First-principles data

crystal	system	method	remark	length of the shortest zirconium–oxygen bond [Å]	maximum bond distance r$_{max}$(Zr–O) [Å]	length of the Zr-O bond to the adsorbed species [Å]
hydroxylated m-ZrO$_{2}$(-111) at a bridging OH coverage of 4.5 nm⁻²	surface Zr atom (bonded to 6 O, and to O of the adsorbate; 1.8 Å below the adsorbate-free surface's top heavy atom) beside the adsorbed product of the step O-Zr(C5H5)(NMe2)2* + O3 → O-Zr(C5H5)(NMe2)(NMeCH2-OOOH)* (earlier: ZrCp(NMe2)3 binds at O-H and loses NMe2 as HNMe2), coverage 0.75 × 10¹⁴ cm⁻²	r2SCAN+rVV10	the product may have lower forms	2.03	2.22	2.45